Calculated properties

Task: estimate the DFT-r2SCAN result for MnPtAl (P6₃/mmc, no. 194).
Answer: saturation magnetic polarisation Js 1.05 T and Fermi-level spin polarization -1 %

Task: estimate the r²SCAN + spin-orbit coupling result for CuAuSe₃S (P2₁/m, no. 11).
Answer: valence-band spin-splitting energy 0.00 meV, valence-band linear Rashba/Dresselhaus spin-splitting coefficient 0.00 eV Å, conduction-electron spin splitting 0.00 meV and conduction-band spin-splitting coefficient α 0.00 eV Å

Q: What does DFT-r2SCAN give for Er₃Pt₂Ga₉ (Immm, no. 71)?
A: The density of states at the Fermi level is 0.27 per eV per atom.

Q: What does DFT-r2SCAN give for Ag₆SiF₁₂ (R3̄, no. 148)?
A: The modulus of elasticity in shear is 6.5 GPa, the E is 18.9 GPa, the negative ratio of transverse to axial strain is 0.45, the volumetric mass density is 5.49 g cm⁻³, the bulk modulus is 60.9 GPa and the AU is 1.6.